compound  space group  method  result
GaCuCoTa  F-43m, #216  r²SCAN  sizes of spin moments (with spin-orbit coupling, Co) 0.68 μB
Th2FeS5  C2/c, #15  r²SCAN  sizes of spin moments (with spin-orbit coupling, Fe) 3.39 μB
Mn2NiTl3Cl9  P-3m1, #164  r2SCAN+U  sizes of spin moments (with spin-orbit coupling, Ni) 1.64 μB; sizes of spin moments (with spin-orbit coupling, Mn) 4.43 μB
PtCe2Si2  C2/m, #12  r²SCAN  sizes of spin moments (with spin-orbit coupling, Ce) 0.92 μB; net spin moment (with spin-orbit coupling) 2.13 μB per formula unit
FeTa4B  P4/mcc, #124  r²SCAN  sizes of spin moments (with spin-orbit coupling, Fe) 1.86 μB
PuLa2N4  Pbam, #55  r²SCAN  sizes of spin moments (with spin-orbit coupling, Pu) 1.86 μB
NpY3Na3Se8  R-3m, #166  r2SCAN+rVV10  sizes of spin moments (with spin-orbit coupling, Np) 2.89 μB
Al2Au8V  Cm, #8  r²SCAN  sizes of spin moments (with spin-orbit coupling, V) 2.40 μB
V2NbSb  P4_2/mmc, #131  r²SCAN  sizes of spin moments (with spin-orbit coupling, V) 0.68 μB
Pt2PdF9  C2, #5  r²SCAN  sizes of spin moments (with spin-orbit coupling, Pd) 0.84 μB
Ag5GdRa2S6  C2/m, #12  r²SCAN  sizes of spin moments (with spin-orbit coupling, Gd) 6.93 μB
CoIr3  R-3m  r²SCAN  sizes of spin moments (with spin-orbit coupling, Co) 1.94 μB; sizes of spin moments (with spin-orbit coupling, Ir) 0.13 μB; net spin moment (with spin-orbit coupling) 1.96 μB per formula unit
NaAu2O4  I41/a  r²SCAN  sizes of spin moments (with spin-orbit coupling, O) 0.16 μB; net spin moment (with spin-orbit coupling) 0.95 μB per formula unit
Sn3Pd12Mn  P4/mmm, #123  r²SCAN  sizes of spin moments (with spin-orbit coupling, Mn) 4.21 μB; net spin moment (with spin-orbit coupling) 4.80 μB per formula unit
VTl2I4Br2  C2/m, #12  r2SCAN+U+rVV10  sizes of spin moments (with spin-orbit coupling, V) 1.26 μB; net spin moment (with spin-orbit coupling) 1.03 μB per formula unit
Ni14VSb  P4/mmm, #123  r²SCAN  sizes of spin moments (with spin-orbit coupling, V) 0.89 μB; net spin moment (with spin-orbit coupling) 5.66 μB per formula unit
CuPtRuTi  Pmmm, #47  r²SCAN  sizes of spin moments (with spin-orbit coupling, Ru) 0.44 μB; net spin moment (with spin-orbit coupling) 0.47 μB per formula unit
PtCo3  C2/m, #12  r²SCAN  sizes of spin moments (with spin-orbit coupling, Co) 2.04 μB; sizes of spin moments (with spin-orbit coupling, Pt) 0.36 μB; net spin moment (with spin-orbit coupling) 6.09 μB per formula unit
Mn2PbF8  I-42m, #121  r2SCAN+U  sizes of spin moments (with spin-orbit coupling, Mn) 3.28 μB; net spin moment (with spin-orbit coupling) 8.00 μB per formula unit
HfZr3Mn8  R3m  r²SCAN  sizes of spin moments (with spin-orbit coupling, Hf) 0.16 μB; net spin moment (with spin-orbit coupling) 4.74 μB per formula unit
Pd9V2Hf  I4/mmm, #139  r²SCAN  sizes of spin moments (with spin-orbit coupling, V) 1.63 μB
Pu3FeK2O12  C2/m, #12  r2SCAN+U  sizes of spin moments (with spin-orbit coupling, Fe) 3.91 μB; net spin moment (with spin-orbit coupling) 9.81 μB per formula unit
Ca4YbO(BO3)3  Cm  r²SCAN  sizes of spin moments (with spin-orbit coupling, Yb) 0.85 μB; net spin moment (with spin-orbit coupling) 0.91 μB per formula unit
YbSe4Cl6  P-1  r2SCAN+rVV10  sizes of spin moments (with spin-orbit coupling, Yb) 0.63 μB
I-type Ir2YbSi2  -  r²SCAN  sizes of spin moments (with spin-orbit coupling, Yb) 0.16 μB; net spin moment (with spin-orbit coupling) 0.17 μB per formula unit
CsCm(SeO4)2  P-3, #147  r²SCAN  sizes of spin moments (with spin-orbit coupling, Cm) 6.23 μB
PbZnCoF6  P-31c  r2SCAN+U  sizes of spin moments (with spin-orbit coupling, Co) 2.65 μB; net spin moment (with spin-orbit coupling) 3.00 μB per formula unit
CsReH2Cl8  P-1  r2SCAN+rVV10  sizes of spin moments (with spin-orbit coupling, Re) 1.14 μB
Pt2Ni3Mn2  C2/m, #12  r²SCAN  sizes of spin moments (with spin-orbit coupling, Mn) 3.78 μB; sizes of spin moments (with spin-orbit coupling, Ni) 0.53 μB
Na3Mg2US6  C2/m  r²SCAN  sizes of spin moments (with spin-orbit coupling, U) 1.10 μB
nickel tantalate  P321, #150  r2SCAN+U  sizes of spin moments (with spin-orbit coupling, Ni) 1.69 μB; net spin moment (with spin-orbit coupling) 0.67 μB per formula unit
TlMnPdCl6  P1  r2SCAN+U+rVV10  sizes of spin moments (with spin-orbit coupling, Mn) 3.71 μB; net spin moment (with spin-orbit coupling) 4.00 μB per formula unit